Simulation summary

vdW-DF3-opt1 gives the (1 0 0) face of BiBaS2F in P4/nmm, #129 (10.5-Å-thick slab) an ionization energy of 4.68 eV.
r²SCAN gives the (10-11) face of CuRh4 in R-3m, #166 (9.2-Å-thick slab) (remark: doubtful) a density of states within about 0.2 eV of the Fermi energy of 1.387 states/eV per atom.
AM05 gives the (0 1 0) face of Y4N2S2Se in C2/m, #12 (7.6-Å-thick slab) a conduction band minimum below the vacuum level of 2.45 eV.
HSE gives Sn2Cu2Pd in P-6m2, #187 a density of states within about 0.4 eV of the Fermi energy of 0.239 states/eV per atom.
r²SCAN gives a neutral Ag vacancy (5-fold site) in Ca2Ag3Ga4Al in P-4m2 (30-atom cell, from the pure elements) a formation enthalpy of 0.85 eV.
HSE gives the (10-11) face of Ga2Fe3 in R-3m, #166 (10.1-Å-thick slab) (remark: doubtful: it includes the strain energy of another functional's geometry) a specific surface energy of 1.29 J m-2.
TM predicts that a neutral vacancy on the magnesium sublattice (VMg) (site 2 of 2) in CdMg2TeO6 in R3, #146 (relative to the pure elements, supercell of 40 atoms) (remark: doubtful: it includes the strain energy of another functional's geometry) has a formation enthalpy of 9.04 eV.
PET-OMat-S (machine-learned potential) predicts that the (1 1 0) face of AgAu8 in I4/mmm, #139 (18.3-Å-thick slab) has a specific surface energy of 0.79 J m-2.
BEEF-vdW predicts that the (110) surface of La3RhAu in Cmcm (11.7 Å film) (remark: doubtful: it includes the strain energy of another functional's geometry) has a specific surface energy of 0.87 J m-2.
PET-MAD-S 1.6+D3(BJ) (machine-learned potential) gives In8Al2As8BiSb in Pm a B0 of 55 GPa.
GGA-PBEsol gives an arsenic-for-sulfur substitution (AsS) (next to 1 Ag, 2 Y and 1 Zr) in ZrAgYS4 in Imma, #74 (1/16 substitution) a ΔE_sub of 2.79 eV.
BEEF-vdW gives In substituting for Ti in delta′-Ti2N in I41/amd (1 in 20) (remark: doubtful: it includes the strain energy of another functional's geometry) a ΔE_sub of 3.48 eV.
GGA-PBEsol predicts that Sc2TaNbO8 in P2 has a B0 of 179 GPa.
GGA-PBEsol gives a (11-20) thin film of Cu2YLaSi2 (thickness ≈ 8 Å, indices referred to the ordered cell, Ni substituted for the outermost Cu) a vacuum work function of 3.55 eV.
r²SCAN predicts that a neutral C interstitial in Co3Ni5 in P2/m (32-atom cell) has a density of states within about 0.4 eV of the Fermi energy of 0.899 states/eV per atom, a spin polarization around the Fermi energy of -67.29 %, a total magnetic moment per cell of 34.48 μ_B and a largest atomic spin magnetic moment of 1.998 μ_B.
r²SCAN+SOC gives an yttrium-for-scandium substitution (YSc) in Sc4C3 in I-43d, #220 (1/32 substitution) a ΔE_sub of 0.77 eV.
r²SCAN predicts that a (001) thin film of PdIrHf2 (thickness ≈ 9 Å, indices referred to the ordered cell, Rh substituted for the outermost Ir) has a density of states within about 0.2 eV of the Fermi energy of 0.662 states/eV per atom.
r²SCAN predicts that an aluminum-for-silicon substitution (AlSi) (site 1 of 4) in Ge5Si7 in P-4m2, #115 (1/28 substitution) has a cell length a of 3.910 angstrom, a lattice parameter c of 16.65 angstrom, a mean dopant-site bond length (CN = 4) of 2.449 angstrom and a ΔV/V (per-atom volumes) of 0.451 %.
r²SCAN gives the (11-20) face of GaInPdBa in R3m, #160 (8.9-Å-thick slab) a specific surface energy of 0.66 J m-2.
r²SCAN predicts that an indium-for-gallium substitution (InGa) (site 2 of 3) in AlGa2Sb3 in Pmm2, #25 (1/8 substitution) has a ΔE_sub of 0.09 eV.
r²SCAN predicts that the (1 1 0) face of In2PAs in P4/mmm, #123 (8.3-Å-thick slab) has a density of states within about 0.2 eV of the Fermi energy of 0.611 states/eV per atom.
HSE gives SnNiCuAg in Ama2, #40 a calculated band gap Eg of 0.00 eV.
r²SCAN predicts that a zinc-for-beryllium substitution (ZnBe) in BeCN2 in I-42d, #122 (1/12 substitution) has a ΔE_sub of 1.62 eV.
HSE predicts that La3RhO7 in Cmcm has a cell volume per atom of 14.3 Å³/atom.
r²SCAN predicts that NiPtBa6 in P-31c, #163 has a cell length a of 7.800 angstrom and a lattice parameter c of 14.89 angstrom.
vdW-DF2 predicts that GaCu2Hf2 in P4/mbm, #127 has a density of states within about 0.4 eV of the Fermi energy of 0.667 states/eV per atom.
LDA gives Mo2CSi in P-6m2, #187 a density of states within about 0.2 eV of the Fermi energy of 0.399 states/eV per atom and a Fermi velocity averaged over the Fermi surface of 4.167 10⁵ m/s.
PET-MAD-S 1.6 (machine-learned potential) gives ZrZn2F8 in C2/m, #12 a cell volume per atom of 12.7 Å³/atom.
PET-OMat-S (machine-learned potential) predicts that BiCuTlCl6 in C2, #5 has a ΔEf of -1.02 eV per atom.
BEEF-vdW predicts that the (100) surface of ZrPd2Al5 in I4/mmm (8.2 Å film) has a vacuum work function of 4.68 eV.
r²SCAN-L gives the (1 1 0) face of InAuSb in F-43m, #216 (11.8-Å-thick slab) a density of states within about 0.2 eV of the Fermi energy of 0.539 states/eV per atom.
r²SCAN gives a neutral Ba interstitial in Ba2Ga3Si in P-6m2 (24-atom cell) a maximum host-atom displacement of 0.603 angstrom.